Relaxed structures from a DFT study of the Si vacancy on Si-terminated C11b MoSi2(112)

They can include metastable forms and reference structures, such as a clean host or a free molecule. Learned potentials proposed many of the starting structures, and made any amorphous part.

A slab (Mo48Si119), relaxed in r2SCAN with the first 72 atoms held:
167
Lattice="9.0347 -13.584 0 9.0347 13.584 0 0 0 24" pbc="T T F"
Si 7.899 -11.32 6.5
Si 7.899 -6.792 6.5
Si 12.416 -6.792 6.5
Si 3.382 -2.264 6.5
Si 7.899 -2.264 6.5
Si 12.416 -2.264 6.5
Si 3.382 2.264 6.5
Si 7.899 2.264 6.5
Si 12.416 2.264 6.5
Si 7.899 6.792 6.5
Si 12.416 6.792 6.5
Si 7.899 11.32 6.5
Si 6.745 -9.056 7.168
Si 11.262 -9.056 7.168
Si 6.745 -4.528 7.168
Si 11.262 -4.528 7.168
Si 2.228 0 7.168
Si 6.745 0 7.168
Si 11.262 0 7.168
Si 15.78 0 7.168
Si 6.745 4.528 7.168
Si 11.262 4.528 7.168
Si 6.745 9.056 7.168
Si 11.262 9.056 7.168
Mo 10.148 -11.32 7.814
Mo 5.631 -6.792 7.814
Mo 10.148 -6.792 7.814
Mo 5.631 -2.264 7.814
Mo 10.148 -2.264 7.814
Mo 14.665 -2.264 7.814
Mo 5.631 2.264 7.814
Mo 10.148 2.264 7.814
Mo 14.665 2.264 7.814
Mo 5.631 6.792 7.814
Mo 10.148 6.792 7.814
Mo 10.148 11.32 7.814
Si 9.034 -9.056 8.459
Si 4.516 -4.528 8.459
Si 9.034 -4.528 8.459
Si 13.551 -4.528 8.459
Si -0.001 0 8.459
Si 4.516 0 8.459
Si 9.034 0 8.459
Si 13.551 0 8.459
Si 4.516 4.528 8.459
Si 9.034 4.528 8.459
Si 13.551 4.528 8.459
Si 9.034 9.056 8.459
Si 7.88 -11.32 9.128
Si 7.88 -6.792 9.128
Si 12.397 -6.792 9.128
Si 3.362 -2.264 9.128
Si 7.88 -2.264 9.128
Si 12.397 -2.264 9.128
Si 3.362 2.264 9.128
Si 7.88 2.264 9.128
Si 12.397 2.264 9.128
Si 7.88 6.792 9.128
Si 12.397 6.792 9.128
Si 7.88 11.32 9.128
Mo 6.765 -9.056 9.773
Mo 11.283 -9.056 9.773
Mo 6.765 -4.528 9.773
Mo 11.283 -4.528 9.773
Mo 2.248 0 9.773
Mo 6.765 0 9.773
Mo 11.283 0 9.773
Mo 15.8 0 9.773
Mo 6.765 4.528 9.773
Mo 11.283 4.528 9.773
Mo 6.765 9.056 9.773
Mo 11.283 9.056 9.773
Si 10.145 -11.32 10.37
Si 5.636 -6.799 10.423
Si 10.157 -6.781 10.425
Si 5.639 -2.268 10.427
Si 10.152 -2.262 10.429
Si 14.669 -2.258 10.424
Si 5.627 2.27 10.371
Si 10.156 2.265 10.424
Si 14.647 2.264 10.401
Si 5.646 6.787 10.435
Si 10.152 6.783 10.427
Si 10.155 11.308 10.426
Si 9.012 -9.042 11.084
Si 4.496 -4.538 11.092
Si 9.011 -4.525 11.097
Si 13.533 -4.521 11.092
Si 4.494 -0.001 11.101
Si 9.007 0.003 11.099
Si 13.532 0.002 11.096
Si 18.041 -0.014 11.081
Si 4.509 4.519 11.104
Si 8.999 4.53 11.098
Si 13.526 4.526 11.095
Si 9.013 9.05 11.099
Mo 7.863 -11.32 11.689
Mo 7.892 -6.787 11.727
Mo 12.419 -6.774 11.73
Mo 3.38 -2.275 11.735
Mo 7.885 -2.259 11.74
Mo 12.405 -2.256 11.725
Mo 7.884 2.254 11.715
Mo 12.405 2.261 11.732
Mo 7.899 6.799 11.738
Mo 12.409 6.792 11.733
Mo 7.892 11.316 11.726
Mo 3.337 2.249 11.776
Si 6.75 -9.071 12.314
Si 11.29 -8.956 12.338
Si 6.743 -4.549 12.31
Si 11.252 -4.494 12.305
Si 2.228 -0.098 12.328
Si 6.746 0 12.315
Si 11.252 -0.016 12.306
Si 15.78 0.018 12.316
Si 11.245 4.507 12.314
Si 11.254 9.033 12.313
Si 6.739 9.089 12.304
Si 6.776 4.54 12.484
Si 9.988 -11.328 12.922
Si 5.607 2.273 12.925
Si 5.65 -6.79 13.206
Si 5.641 -2.25 13.196
Si 14.674 -2.27 13.232
Si 10.159 2.265 13.214
Si 14.681 2.26 13.244
Si 5.647 6.733 13.203
Si 10.162 6.808 13.203
Si 10.175 -6.831 13.272
Si 10.183 -2.258 13.284
Si 10.169 11.353 13.263
Mo 8.996 -9.088 13.607
Mo 4.471 -4.531 13.639
Mo 8.985 -4.527 13.639
Mo 13.501 -4.515 13.628
Mo 13.504 0 13.63
Mo 18.027 0.025 13.605
Mo 4.472 4.5 13.627
Mo 9.041 4.51 13.636
Mo 13.509 4.532 13.634
Mo 8.985 9.048 13.643
Mo 4.524 -0.008 13.664
Mo 8.972 0.018 13.662
Si 7.859 -11.328 14.297
Si 12.473 -6.896 14.342
Si 7.925 -6.777 14.31
Si 12.411 -2.27 14.314
Si 7.924 -2.226 14.305
Si 12.439 2.317 14.306
Si 7.823 2.406 14.331
Si 12.44 6.852 14.306
Si 7.93 11.281 14.317
Si 3.418 -2.168 14.351
Si 7.939 6.645 14.366
Si 11.357 -10.075 14.471
Si 2.328 0.994 14.478
Si 6.718 -8.914 14.744
Si 11.212 -4.83 14.709
Si 6.673 -4.278 14.732
Si 15.746 -0.206 14.739
Si 11.207 0.196 14.73
Si 11.209 4.791 14.747
Si 6.66 8.642 14.678
Si 11.192 9.373 14.727
Si 6.726 0.201 14.762
Si 5.396 2.297 15.235

A slab (Mo48Si119), relaxed in r2SCAN with the first 72 atoms held:
167
Lattice="9.0347 -13.584 0 9.0347 13.584 0 0 0 24" pbc="T T F"
Si 7.899 -11.32 6.5
Si 7.899 -6.792 6.5
Si 12.416 -6.792 6.5
Si 3.382 -2.264 6.5
Si 7.899 -2.264 6.5
Si 12.416 -2.264 6.5
Si 3.382 2.264 6.5
Si 7.899 2.264 6.5
Si 12.416 2.264 6.5
Si 7.899 6.792 6.5
Si 12.416 6.792 6.5
Si 7.899 11.32 6.5
Si 6.745 -9.056 7.168
Si 11.262 -9.056 7.168
Si 6.745 -4.528 7.168
Si 11.262 -4.528 7.168
Si 2.228 0 7.168
Si 6.745 0 7.168
Si 11.262 0 7.168
Si 15.78 0 7.168
Si 6.745 4.528 7.168
Si 11.262 4.528 7.168
Si 6.745 9.056 7.168
Si 11.262 9.056 7.168
Mo 10.148 -11.32 7.814
Mo 5.631 -6.792 7.814
Mo 10.148 -6.792 7.814
Mo 5.631 -2.264 7.814
Mo 10.148 -2.264 7.814
Mo 14.665 -2.264 7.814
Mo 5.631 2.264 7.814
Mo 10.148 2.264 7.814
Mo 14.665 2.264 7.814
Mo 5.631 6.792 7.814
Mo 10.148 6.792 7.814
Mo 10.148 11.32 7.814
Si 9.034 -9.056 8.459
Si 4.516 -4.528 8.459
Si 9.034 -4.528 8.459
Si 13.551 -4.528 8.459
Si -0.001 0 8.459
Si 4.516 0 8.459
Si 9.034 0 8.459
Si 13.551 0 8.459
Si 4.516 4.528 8.459
Si 9.034 4.528 8.459
Si 13.551 4.528 8.459
Si 9.034 9.056 8.459
Si 7.88 -11.32 9.128
Si 7.88 -6.792 9.128
Si 12.397 -6.792 9.128
Si 3.362 -2.264 9.128
Si 7.88 -2.264 9.128
Si 12.397 -2.264 9.128
Si 3.362 2.264 9.128
Si 7.88 2.264 9.128
Si 12.397 2.264 9.128
Si 7.88 6.792 9.128
Si 12.397 6.792 9.128
Si 7.88 11.32 9.128
Mo 6.765 -9.056 9.773
Mo 11.283 -9.056 9.773
Mo 6.765 -4.528 9.773
Mo 11.283 -4.528 9.773
Mo 2.248 0 9.773
Mo 6.765 0 9.773
Mo 11.283 0 9.773
Mo 15.8 0 9.773
Mo 6.765 4.528 9.773
Mo 11.283 4.528 9.773
Mo 6.765 9.056 9.773
Mo 11.283 9.056 9.773
Si 10.132 -11.322 10.4
Si 5.636 -6.798 10.421
Si 10.155 -6.799 10.421
Si 5.641 -2.276 10.425
Si 10.155 -2.267 10.422
Si 14.67 -2.26 10.422
Si 5.645 2.264 10.385
Si 10.146 2.262 10.445
Si 14.665 2.263 10.425
Si 5.641 6.803 10.426
Si 10.155 6.788 10.423
Si 10.155 11.321 10.419
Si 9.015 -9.057 11.095
Si 4.495 -4.53 11.095
Si 9.017 -4.539 11.089
Si 13.53 -4.526 11.096
Si 4.49 -0.012 11.084
Si 9.01 0.007 11.097
Si 13.522 0.002 11.097
Si 18.05 0.001 11.094
Si 4.492 4.54 11.086
Si 9.011 4.523 11.098
Si 13.522 4.526 11.095
Si 9.016 9.067 11.09
Mo 7.886 -11.321 11.727
Mo 7.891 -6.795 11.73
Mo 12.411 -6.787 11.726
Mo 3.377 -2.267 11.729
Mo 7.899 -2.286 11.728
Mo 12.41 -2.263 11.737
Mo 3.35 2.265 11.696
Mo 12.395 2.266 11.743
Mo 7.899 6.814 11.726
Mo 12.411 6.796 11.736
Mo 7.893 11.324 11.729
Mo 7.864 2.262 11.819
Si 6.736 -9.073 12.306
Si 11.273 -9.071 12.322
Si 11.262 -4.551 12.31
Si 6.741 -4.549 12.307
Si 6.75 -0.104 12.327
Si 2.237 -0.002 12.32
Si 11.253 -0.003 12.313
Si 15.77 0.016 12.305
Si 11.253 4.507 12.323
Si 6.75 4.637 12.334
Si 11.261 9.044 12.308
Si 6.739 9.082 12.307
Si 5.486 2.266 12.947
Si 10.148 -11.313 13.222
Si 5.65 -6.782 13.213
Si 10.166 -6.79 13.205
Si 10.172 -2.262 13.192
Si 14.689 -2.265 13.22
Si 14.695 2.268 13.246
Si 10.172 6.821 13.2
Si 10.161 11.34 13.195
Si 5.657 -2.229 13.264
Si 10.095 2.281 13.283
Si 5.663 6.763 13.266
Mo 8.991 -9.058 13.633
Mo 4.467 -4.532 13.643
Mo 8.99 -4.543 13.636
Mo 13.5 -4.515 13.643
Mo 9.021 -0.068 13.624
Mo 4.473 0.028 13.614
Mo 13.498 0.006 13.649
Mo 18.028 -0.003 13.631
Mo 4.475 4.505 13.616
Mo 13.505 4.535 13.642
Mo 9.022 4.595 13.623
Mo 8.992 9.073 13.637
Si 7.887 -11.316 14.314
Si 12.454 -6.756 14.312
Si 7.911 -6.748 14.308
Si 3.403 -2.194 14.31
Si 7.941 -2.198 14.344
Si 12.446 -2.208 14.315
Si 3.349 2.309 14.297
Si 12.426 2.327 14.29
Si 7.937 6.733 14.345
Si 12.437 6.848 14.315
Si 7.895 11.29 14.31
Si 6.886 0.994 14.477
Si 6.91 3.505 14.471
Si 6.691 -8.851 14.736
Si 6.676 -4.209 14.719
Si 11.184 -4.237 14.731
Si 15.731 -0.134 14.739
Si 11.171 0.209 14.735
Si 11.181 4.791 14.75
Si 6.679 8.757 14.721
Si 11.199 9.283 14.736
Si 11.219 -8.819 14.751
Si 2.188 0.144 14.755

A slab (Mo48Si119), relaxed in r2SCAN with the first 72 atoms held:
167
Lattice="9.0347 -13.584 0 9.0347 13.584 0 0 0 24" pbc="T T F"
Si 7.899 -11.32 6.5
Si 7.899 -6.792 6.5
Si 12.416 -6.792 6.5
Si 3.382 -2.264 6.5
Si 7.899 -2.264 6.5
Si 12.416 -2.264 6.5
Si 3.382 2.264 6.5
Si 7.899 2.264 6.5
Si 12.416 2.264 6.5
Si 7.899 6.792 6.5
Si 12.416 6.792 6.5
Si 7.899 11.32 6.5
Si 6.745 -9.056 7.168
Si 11.262 -9.056 7.168
Si 6.745 -4.528 7.168
Si 11.262 -4.528 7.168
Si 2.228 0 7.168
Si 6.745 0 7.168
Si 11.262 0 7.168
Si 15.78 0 7.168
Si 6.745 4.528 7.168
Si 11.262 4.528 7.168
Si 6.745 9.056 7.168
Si 11.262 9.056 7.168
Mo 10.148 -11.32 7.814
Mo 5.631 -6.792 7.814
Mo 10.148 -6.792 7.814
Mo 5.631 -2.264 7.814
Mo 10.148 -2.264 7.814
Mo 14.665 -2.264 7.814
Mo 5.631 2.264 7.814
Mo 10.148 2.264 7.814
Mo 14.665 2.264 7.814
Mo 5.631 6.792 7.814
Mo 10.148 6.792 7.814
Mo 10.148 11.32 7.814
Si 9.034 -9.056 8.459
Si 4.516 -4.528 8.459
Si 9.034 -4.528 8.459
Si 13.551 -4.528 8.459
Si -0.001 0 8.459
Si 4.516 0 8.459
Si 9.034 0 8.459
Si 13.551 0 8.459
Si 4.516 4.528 8.459
Si 9.034 4.528 8.459
Si 13.551 4.528 8.459
Si 9.034 9.056 8.459
Si 7.88 -11.32 9.128
Si 7.88 -6.792 9.128
Si 12.397 -6.792 9.128
Si 3.362 -2.264 9.128
Si 7.88 -2.264 9.128
Si 12.397 -2.264 9.128
Si 3.362 2.264 9.128
Si 7.88 2.264 9.128
Si 12.397 2.264 9.128
Si 7.88 6.792 9.128
Si 12.397 6.792 9.128
Si 7.88 11.32 9.128
Mo 6.765 -9.056 9.773
Mo 11.283 -9.056 9.773
Mo 6.765 -4.528 9.773
Mo 11.283 -4.528 9.773
Mo 2.248 0 9.773
Mo 6.765 0 9.773
Mo 11.283 0 9.773
Mo 15.8 0 9.773
Mo 6.765 4.528 9.773
Mo 11.283 4.528 9.773
Mo 6.765 9.056 9.773
Mo 11.283 9.056 9.773
Si 10.159 -11.33 10.433
Si 5.632 -6.784 10.421
Si 10.153 -6.789 10.422
Si 5.639 -2.253 10.416
Si 10.145 -2.258 10.411
Si 14.668 -2.259 10.412
Si 5.633 2.263 10.424
Si 10.146 2.268 10.413
Si 14.677 2.261 10.424
Si 5.634 6.787 10.424
Si 10.149 6.794 10.418
Si 10.152 11.332 10.377
Si 9.011 -9.063 11.092
Si 4.494 -4.519 11.089
Si 9.01 -4.526 11.09
Si 13.529 -4.535 11.087
Si 4.48 0.002 11.092
Si 9.007 0.002 11.092
Si 13.544 0.002 11.09
Si 18.042 -0.003 11.109
Si 4.493 4.522 11.096
Si 9.009 4.526 11.089
Si 13.526 4.532 11.093
Si 9.012 9.049 11.085
Mo 7.894 -11.306 11.737
Mo 7.886 -6.787 11.733
Mo 12.403 -6.797 11.733
Mo 3.378 -2.274 11.712
Mo 7.891 -2.266 11.732
Mo 12.403 -2.275 11.721
Mo 3.381 2.274 11.734
Mo 7.892 2.266 11.735
Mo 12.405 2.27 11.729
Mo 7.889 6.787 11.724
Mo 12.395 6.799 11.743
Mo 7.898 11.289 11.734
Si 6.738 -9.02 12.302
Si 11.254 -9.037 12.306
Si 6.739 -4.511 12.311
Si 11.251 -4.514 12.306
Si 6.723 0.019 12.314
Si 11.274 0.012 12.317
Si 6.731 4.552 12.313
Si 11.251 4.552 12.308
Si 6.735 9.005 12.313
Si 11.26 9.072 12.303
Si 2.244 0.007 12.475
Si 15.82 -0.012 12.509
Si 10.163 11.329 12.964
Si 14.64 -2.248 13.121
Si 10.152 -11.364 13.178
Si 5.638 -6.802 13.215
Si 10.158 -6.821 13.196
Si 5.648 -2.291 13.181
Si 10.164 -2.282 13.189
Si 5.633 2.25 13.206
Si 10.149 2.246 13.179
Si 14.672 2.213 13.156
Si 10.137 6.787 13.221
Si 5.659 6.781 13.269
Mo 8.977 -9.047 13.637
Mo 4.466 -4.514 13.638
Mo 8.981 -4.53 13.637
Mo 13.485 -4.546 13.625
Mo 4.513 -0.015 13.628
Mo 8.985 0.002 13.638
Mo 13.456 -0.014 13.593
Mo 18.028 -0.035 13.623
Mo 4.459 4.519 13.641
Mo 8.982 4.534 13.635
Mo 13.496 4.533 13.639
Mo 8.999 9.079 13.642
Si 7.92 -6.861 14.32
Si 12.445 -6.872 14.315
Si 7.928 -2.334 14.308
Si 12.447 -2.331 14.307
Si 3.372 -2.201 14.31
Si 3.374 2.088 14.348
Si 7.917 2.203 14.307
Si 12.444 2.187 14.303
Si 12.421 6.737 14.318
Si 7.884 6.81 14.317
Si 7.87 11.408 14.341
Si 7.952 -11.469 14.352
Si 6.66 -9.484 14.679
Si 11.17 -9.472 14.694
Si 11.177 -4.866 14.722
Si 6.659 -4.825 14.74
Si 6.668 -0.315 14.746
Si 11.186 -0.319 14.746
Si 11.178 4.215 14.723
Si 6.667 4.261 14.734
Si 11.236 8.871 14.738
Si 6.644 9.374 14.715
Si 10.126 11.113 15.36

A slab (Mo48Si119), relaxed in r2SCAN with the first 72 atoms held:
167
Lattice="9.0347 -13.584 0 9.0347 13.584 0 0 0 24" pbc="T T F"
Si 7.899 -11.32 6.5
Si 7.899 -6.792 6.5
Si 12.416 -6.792 6.5
Si 3.382 -2.264 6.5
Si 7.899 -2.264 6.5
Si 12.416 -2.264 6.5
Si 3.382 2.264 6.5
Si 7.899 2.264 6.5
Si 12.416 2.264 6.5
Si 7.899 6.792 6.5
Si 12.416 6.792 6.5
Si 7.899 11.32 6.5
Si 6.745 -9.056 7.168
Si 11.262 -9.056 7.168
Si 6.745 -4.528 7.168
Si 11.262 -4.528 7.168
Si 2.228 0 7.168
Si 6.745 0 7.168
Si 11.262 0 7.168
Si 15.78 0 7.168
Si 6.745 4.528 7.168
Si 11.262 4.528 7.168
Si 6.745 9.056 7.168
Si 11.262 9.056 7.168
Mo 10.148 -11.32 7.814
Mo 5.631 -6.792 7.814
Mo 10.148 -6.792 7.814
Mo 5.631 -2.264 7.814
Mo 10.148 -2.264 7.814
Mo 14.665 -2.264 7.814
Mo 5.631 2.264 7.814
Mo 10.148 2.264 7.814
Mo 14.665 2.264 7.814
Mo 5.631 6.792 7.814
Mo 10.148 6.792 7.814
Mo 10.148 11.32 7.814
Si 9.034 -9.056 8.459
Si 4.516 -4.528 8.459
Si 9.034 -4.528 8.459
Si 13.551 -4.528 8.459
Si -0.001 0 8.459
Si 4.516 0 8.459
Si 9.034 0 8.459
Si 13.551 0 8.459
Si 4.516 4.528 8.459
Si 9.034 4.528 8.459
Si 13.551 4.528 8.459
Si 9.034 9.056 8.459
Si 7.88 -11.32 9.128
Si 7.88 -6.792 9.128
Si 12.397 -6.792 9.128
Si 3.362 -2.264 9.128
Si 7.88 -2.264 9.128
Si 12.397 -2.264 9.128
Si 3.362 2.264 9.128
Si 7.88 2.264 9.128
Si 12.397 2.264 9.128
Si 7.88 6.792 9.128
Si 12.397 6.792 9.128
Si 7.88 11.32 9.128
Mo 6.765 -9.056 9.773
Mo 11.283 -9.056 9.773
Mo 6.765 -4.528 9.773
Mo 11.283 -4.528 9.773
Mo 2.248 0 9.773
Mo 6.765 0 9.773
Mo 11.283 0 9.773
Mo 15.8 0 9.773
Mo 6.765 4.528 9.773
Mo 11.283 4.528 9.773
Mo 6.765 9.056 9.773
Mo 11.283 9.056 9.773
Si 10.152 -11.321 10.424
Si 5.635 -6.786 10.419
Si 10.152 -6.788 10.419
Si 5.635 -2.258 10.42
Si 10.149 -2.26 10.416
Si 14.679 -2.259 10.429
Si 5.634 2.264 10.423
Si 10.148 2.267 10.415
Si 14.678 2.259 10.428
Si 5.634 6.787 10.421
Si 10.151 6.797 10.418
Si 10.151 11.328 10.422
Si 9.011 -9.06 11.092
Si 4.492 -4.524 11.091
Si 9.009 -4.525 11.091
Si 13.528 -4.531 11.092
Si 4.488 0.002 11.092
Si 9.015 -0.001 11.092
Si 13.539 0 11.09
Si 18.03 -0.001 11.095
Si 4.492 4.526 11.094
Si 9.01 4.528 11.088
Si 13.527 4.528 11.092
Si 9.011 9.059 11.094
Mo 7.898 -11.308 11.737
Mo 7.89 -6.79 11.734
Mo 12.404 -6.799 11.733
Mo 3.375 -2.267 11.736
Mo 7.888 -2.263 11.732
Mo 12.405 -2.276 11.724
Mo 3.373 2.263 11.736
Mo 7.892 2.265 11.724
Mo 12.404 2.27 11.729
Mo 7.892 6.79 11.73
Mo 12.406 6.795 11.735
Mo 7.899 11.308 11.736
Si 6.74 -9.03 12.305
Si 11.255 -9.042 12.312
Si 6.738 -4.508 12.31
Si 11.255 -4.514 12.308
Si 2.209 0.016 12.31
Si 6.735 0.023 12.304
Si 11.274 0.01 12.321
Si 6.734 4.503 12.309
Si 11.252 4.552 12.306
Si 6.737 9.017 12.303
Si 11.253 9.074 12.314
Si 15.797 -0.008 12.476
Si 10.153 -11.332 13.182
Si 5.641 -6.813 13.196
Si 10.16 -6.817 13.197
Si 5.647 -2.277 13.206
Si 10.161 -2.278 13.2
Si 14.681 -2.225 13.182
Si 10.14 2.242 13.197
Si 14.679 2.212 13.178
Si 5.652 6.796 13.221
Si 10.151 6.776 13.199
Si 10.153 11.294 13.186
Si 5.66 2.261 13.263
Mo 9.031 -13.581 13.632
Mo 8.979 -9.054 13.643
Mo 13.489 -4.55 13.638
Mo 4.465 -4.529 13.64
Mo 8.979 -4.527 13.64
Mo 4.465 -0.007 13.638
Mo 8.985 0 13.629
Mo 13.453 -0.011 13.596
Mo 4.461 4.521 13.639
Mo 8.983 4.53 13.631
Mo 13.492 4.536 13.64
Mo 8.979 9.057 13.643
Si 7.922 -6.866 14.318
Si 12.439 -6.862 14.314
Si 3.402 -2.337 14.31
Si 7.911 -2.315 14.31
Si 12.44 -2.327 14.305
Si 3.404 2.187 14.308
Si 12.441 2.188 14.303
Si 7.878 2.262 14.311
Si 12.432 6.727 14.316
Si 7.906 6.843 14.316
Si 7.919 -11.465 14.36
Si 7.915 11.459 14.362
Si 6.65 -9.482 14.692
Si 11.171 -9.379 14.736
Si 6.66 -4.854 14.732
Si 11.174 -4.839 14.729
Si 2.158 -0.315 14.738
Si 6.681 -0.226 14.731
Si 11.177 4.204 14.721
Si 6.68 4.744 14.737
Si 11.175 8.752 14.741
Si 6.653 9.466 14.688
Si 11.181 -0.302 14.753
